Task: estimate the RPBE on rescaled r2SCAN geometries result for cleavage fracture on a (111) plane decorated with Li_Cu substitutional defects in Cu (Fm-3m) (4.52 Li atoms/nm² (1 per 4 primitive surface cells), charge-neutral supercell, cleaved between atomic layers 2.06 Å apart) (remark: the same calculation in r2SCAN missed its lab check).
Answer: change in the relaxed work of separation per Li atom (its segregation energy from the crystal to the new surface, negative if it embrittles) -0.20 eV and relative change in the relaxed work of separation (from the pure crystal's) -6.0 %

Q: What does PBEsol on rescaled r2SCAN geometries give for cleavage fracture on a (111) plane decorated with Li_Rh substitutional defects in Rh (Fm-3m) (4.0 Li atoms/nm² (1 per 4 primitive surface cells), charge-neutral supercell, cleaved between atomic layers 2.19 Å apart) (remark: the same calculation in r2SCAN missed its lab check; may be of another magnetic state)?
A: The change in the relaxed work of separation per Li atom (its segregation energy from the crystal to the new surface, negative if it embrittles) is -0.45 eV and the relative change in the relaxed work of separation (from the pure crystal's) is -5.9 %.